Simulation summary

ZrTaBe$_2$Si$_2$ (space group P$\bar{3}$m1) | DFT (r2SCAN) | net magnetic moment μ 0.00 μB/atom
KTaTe$_2$ (space group P6$_3$/mmc) | r2SCAN+rVV10 | net magnetic moment μ 0.00 μB/atom
CdIn$_2$GeN$_4$ (space group I$\bar{4}$) | DFT (r2SCAN) | net magnetic moment μ 0.00 μB/atom
Cu$_4$TeSe (space group P3m1) | DFT (r2SCAN) | net magnetic moment μ 0.00 μB/atom
Mg$_{15}$NiO$_{16}$ (space group P4$_2$/mmc) | r2SCAN0 | net magnetic moment μ 0.06 μB/atom
Li$_2$CdSiS$_4$ (space group I$\bar{4}$2m) | r2SCAN+rVV10 | net magnetic moment μ 0.00 μB/atom
Cs$_2$C$_9$ (space group P6/mmm) | r2SCAN+rVV10 | net magnetic moment μ 0.00 μB/atom
Y$_4$ScN$_5$ (space group C2/m) | r2SCAN+rVV10 | net magnetic moment μ 0.00 μB/atom
BaCaSi (space group P4/nmm) | DFT (r2SCAN) | net magnetic moment μ 0.00 μB/atom
ordered Rb0.5Na0.5CaI3 (space group #148) | r2SCAN+rVV10 | net magnetic moment μ 0.00 μB/atom
dilanthanum triselenide (space group I$\bar{4}$2d) | r2SCAN+rVV10 | net magnetic moment μ 0.00 μB/atom
PbHf$_2$O$_6$ (space group P4$_2$/mnm) | r2SCAN+rVV10 | net magnetic moment μ 0.00 μB/atom
Mn$_2$O(AsO$_4$) (space group Pnnm) | r2SCAN+U | net magnetic moment μ 0.00 μB/atom
Ba$_4$Ta$_2$Se$_9$ (space group C2/c) | DFT (r2SCAN) | net magnetic moment μ 0.00 μB/atom
KHgAs (space group P6$_3$/mmc) | r2SCAN+rVV10 | net magnetic moment μ 0.00 μB/atom
Sr$_4$Pb$_4$FeAl$_3$V$_4$O$_{24}$ (space group P$\bar{4}$3m) | hybrid DFT (HSE06) | net magnetic moment μ 0.00 μB/atom